First-principles data

Crystal  System  Method  Remark  ⁷¹Ga C_Q [MHz]
amorphous InGaZnO4 of low density (5.24 g/cm³)  Ga atom (bonded to 4 O; 2.70 Å from the defect) at an O vacancy holding two H (charge 0; as two H on metals; the missing O was bonded to 2 Ga and 2 Zn; nearest metals Ga at 1.8 Å, Zn at 2.1 Å, Ga at 2.7 Å, Zn at 2.7 Å and Zn at 3.6 Å)  HSE06 on r²SCAN geometries  such values missed their lab check; a learned potential made the glass; includes a lasting rearrangement of the glass  -15.0